Computed values

Formula, Symmetry, System, Theory, Remark, Result, experiment
CuNi7C2 (copper nickel carbide), P4/mmm, -, DFT-LDA, -, density ρ 8.444 g/cc; average nearest-neighbor distance ⟨dNN⟩ 1.973 angstrom; lattice parameter a 5.133 angstrom; lattice parameter c 3.720 angstrom; mean radius of the first coordination shell around the nickel site 2.363 angstrom, -
CdZrNi2In intermetallic, Cmmm, +1% uniaxial strain along [001], MACE-MPA-0 (machine-learned potential), doubtful: it relaxed to a cell whose proportions differ from the given one's by over 8%, E(ε) − E(0) 0.240 meV atom⁻¹; longitudinal stress in uniaxial tension (+) or compression (−) 0.396 GPa, -
InAlSb2 (indium aluminum antimonide), P3m1, -1% uniaxial strain along [11-20], DFT (PBEsol), -, calculated Eg 0.37 eV, -
NbW2S6, -, "sheet, +2% biaxial strain in its plane", GFN1-xTB (tight binding), -, "DOS within ~0.2 eV of EF 0.620 states/eV per atom; E(ε) − E(0) 7.833 meV atom⁻¹; average in-plane stress σ2D (+ tensile, − compressive) 2.029 N/m", -
ScInGaN3 (scandium indium gallium nitride), P3m1, "-2.4% biaxial strain in the (10-10) plane, other dimensions held", SCAN, -, calculated direct band gap 2.344 eV, -
Hf2TiSiO8, I-4m2, -, DFT (PBEsol), -, calculated Eg 3.81 eV, -
CuSe (copper selenide), P4/nmm, -, r2SCAN+D3(BJ), -, ΔEf -0.11 eV/atom, CuSe (P63/mmc): formation enthalpy = -39.5 kJ/mol (298 K)
SnGeRhVTe6, -, "atomically thin sheet, +1.2% biaxial strain in its plane", HSE06 hybrid DFT, doubtful, IP 5.35 eV, -
Ba3ZrTi2O9 (barium zirconium titanium oxide), P4mm, +2.25% biaxial strain in the (001) plane, PET-OMAD-S (machine-learned potential), -, volume 13.7 Å3/atom, -
Pd4Se3S5, R3, +1% biaxial strain in the (10-10) plane, DFT (PBEsol), -, E(ε) − E(0) 1.062 meV atom⁻¹; average in-plane stress (tensile positive) 1.076 GPa, -
MgTi2O4, Fd-3m, -, r2SCAN meta-GGA, -, volume 10.8 Å3/atom, -
TaTi3Si2Ge2, Pmmm, -, r2SCAN+rVV10, -, DOS within ~0.2 eV of EF 0.542 states/eV per atom, -